We ran DFT-PBE on Al3InSc4N8 (C2/m, #12) and found that its volume is 10.6 Å³/atom.

When In2TeSe (R3m) is calculated with mBJ, the mean electron effective mass is 0.12 m_e.

When Hg2CdTe3 (Imm2, #44) (biaxial ε∥ = -3%, (010) plane) is calculated with PET-OMat-S (machine-learned potential), the volume is 35.5 Å³/atom.

When silver (Ag) (I4/mmm, #139) is calculated with DFT-PBEsol (remark: doubtful: it includes the strain energy of another functional's geometry), the energy relative to the fcc structure is 30.23 meV/atom.

We ran EAM (force field) on FePd (Pm-3m, #221) (in the unit cell of CoFe) and found that its bulk modulus is 364 GPa.

We ran DFT (LDA) on ordered Ga0.75Al0.25N (Pm, #6) (pressure: 4 GPa) and found that its volume is 10.7 Å³/atom.

We ran DFT-PBEsol on K2ScBO4 (F-43m) (remark: doubtful) and found that its hole mass (harmonic mean over directions) is 1.711 m_e.

When ordered AlP0.5As0.5 (R3m, #160) (uniaxial strain ∥ [1-100]: -0.5%) is calculated with DFT-PBEsol, the energy relative to the unstrained cell is 0.202 meV/atom and the uniaxial stress, positive in tension is -0.568 GPa.

We ran PBE+D2 on ScBN2 (P-6m2) and found that its theoretical band gap is 0.00 eV.

We ran DFT-PBE on ordered PtGe0.5Si0.5 (P21, #4) (in the unit cell of Ni2GeSi) and found that its density of states within about 0.2 eV of the Fermi level is 0.282 states/eV per atom.

We ran DFT-PBE on PbHg3Se2Te2 (R3m) and found that its formation energy is -0.12 eV/atom.

We ran PBE+D3(BJ) on VOF3 (P21/c) and found that its shortest distance from V to another atom is 1.572 Å.

We ran DFT-PBEsol on TiSiC2 (R3m) (+2% biaxial strain in the (0001) plane, other dimensions held) (remark: without LO-TO splitting) and found that its highest zone-center phonon frequency is 724 cm-1.

When CuAu-ordered Ga2PAs (P-4m2) (+1% uniaxial strain along [001]) is calculated with DFT-PBE, the energy relative to the unstrained cell is 0.546 meV/atom and the uniaxial stress, positive in tension is 0.832 GPa.

We ran SevenNet-l3i5 (machine-learned potential) on In2Al2PSb3 (Pmm2) and found that its volume is 30.4 Å³/atom.

When MoTiP (Pmn21, #31) (biaxial ε∥ = -1.2%, (001) plane) is calculated with DFT-PBEsol, the density of states within about 0.4 eV of the Fermi level is 0.573 states/eV per atom, the energy relative to the unstrained cell is 5.340 meV/atom and the mean in-plane stress, positive in tension is -4.932 GPa.